Calculated properties

Formula; Symmetry; Functional; Result; observed
Ga3ZnTc5Si6; P1, No. 1; DFT-HSE06; theoretical smallest direct band-gap energy Eg,dir 0.84 eV; -
Ta3O7F; Cmm2, No. 35; r2SCAN+rVV10; theoretical smallest direct band-gap energy Eg,dir 3.65 eV; -
xenon(II) chloride (XeCl2); P2/c, No. 13; DFT-HSE06; theoretical smallest direct band-gap energy Eg,dir 4.11 eV; -
tungsten(V) oxytribromide (WOBr3); P42nm, No. 102; DFT-HSE06; theoretical smallest direct band-gap energy Eg,dir 1.36 eV; -
Ga2SiO5; P21/m; DFT-r2SCAN; theoretical smallest direct band-gap energy Eg,dir 4.12 eV; -
claudetite (arsenious oxide); -; HSE06+D3; "theoretical smallest direct band-gap energy Eg,dir 5.27 eV; density ρ 4.31 g/cc; formation energy ΔEcp relative to the most competing phases -112 meV/atom"; band gap = 4.0 eV (monoclinic), density = 4020 kg/m³ (monoclinic (claudetite II))
Ga2SiS5; Imm2; DFT-r2SCAN; theoretical smallest direct band-gap energy Eg,dir 2.04 eV; -
caesium silver bismuth chloride (Cs2AgBiCl6); P-3m1, No. 164; DFT-HSE06; theoretical smallest direct band-gap energy Eg,dir 4.23 eV; -
PbBrCl3; P21/m, No. 11; DFT-HSE06; theoretical smallest direct band-gap energy Eg,dir 3.18 eV; -
Rb2TaNbO6; C2/m; DFT-HSE06; theoretical smallest direct band-gap energy Eg,dir 4.81 eV; -
PbNiO3; R3c; r2SCAN+U; "theoretical smallest direct band-gap energy Eg,dir 0.52 eV; theoretical E_gap with SO coupling 0.34 eV"; -
GeSi2O6; P21/c; DFT-HSE06; theoretical smallest direct band-gap energy Eg,dir 6.54 eV; -
Rb4(N3)3I; I4/mmm; DFT-HSE06; theoretical smallest direct band-gap energy Eg,dir 5.27 eV; -
AlInBi2Se6; Pm, No. 6; optB86b-vdW; theoretical smallest direct band-gap energy Eg,dir 0.49 eV; -
1T-zirconium disulphide; -; DFT-HSE06; theoretical smallest direct band-gap energy Eg,dir 2.59 eV; -
V6Ba10O25; P-6, No. 174; DFT-HSE06; theoretical smallest direct band-gap energy Eg,dir 3.68 eV; -
antimony sulphoiodide (SbSI); C2/m, No. 12; r2SCAN+rVV10; theoretical smallest direct band-gap energy Eg,dir 1.79 eV; SbSI (phase not stated): smallest direct gap = 2.03 eV (thermoabsorption)
Cs2ZrSeCl4; Cmcm; DFT-HSE06; theoretical smallest direct band-gap energy Eg,dir 2.13 eV; -
Pt3ZnO6; Cmmm, No. 65; DFT-HSE06; theoretical smallest direct band-gap energy Eg,dir 1.28 eV; -
LiGaGe-type lithium zinc antimonide; -; DFT-HSE06; theoretical smallest direct band-gap energy Eg,dir 1.06 eV; -
Mo2ScTlO8; P-3m1, No. 164; r2SCAN+rVV10; theoretical smallest direct band-gap energy Eg,dir 3.76 eV; -
Na2ZnH4; Fd-3m; DFT-r2SCAN; theoretical smallest direct band-gap energy Eg,dir 3.39 eV; -
ZnHfN2; P3m1; DFT-PBE; theoretical smallest direct band-gap energy Eg,dir 2.31 eV; -
TlC2N3; Cmcm; DFT-HSE06; theoretical smallest direct band-gap energy Eg,dir 4.22 eV; -